- LiFe₂IO₆ (space group R3): SevenNet-0 (machine-learned potential) arithmetic mean of the Voigt and Reuss shear moduli 29.75 GPa, modulus of elasticity (Hill average) 76.87 GPa, C11 117.6 GPa, C12 66.65 GPa, C13 21.65 GPa, C33 107.9 GPa
- ZrTi3Si4 (space group Pm): SevenNet-l3i5 (machine-learned potential) E_form -0.80 eV per atom
- Li₂ThGeS₄ (space group P2/m): PET-MAD-S 1.6 (machine-learned potential) E_form -1.48 eV per atom
- Nb₂Cu₃ (space group Immm): r²SCAN+SOC near-Fermi-level density of states (DOS, window half-width ≈ 0.2 eV) 0.695 states/eV per atom
- PbP₂Te₄ (space group R3̄m): HSE06 theoretical lowest direct band-gap energy E_dir 0.832 eV
- 1T-TiSe₂, +2.4% strain applied along the [112̄0] axis: r2SCAN near-Fermi-level density of states (DOS, window half-width ≈ 0.2 eV) 0.224 states/eV per atom, mean Fermi velocity ⟨vF⟩ 3.023 10⁵ m/s
- ordered Sn₀.₁₂₅Ge₀.₁₂₅Si₀.₇₅ (space group Pmm2), sheared by +4.5% between the [010] and [001] axes: LDA (remark: doubtful: the gap is so narrow that the bands may be crossed or inverted) theoretical band gap 0.14 eV
- Sn₂PtS₄Se₂ (space group P3m1): rVV10 (remark: doubtful: the gap is so narrow that the bands may be crossed or inverted) theoretical lowest direct band-gap energy E_dir 0.875 eV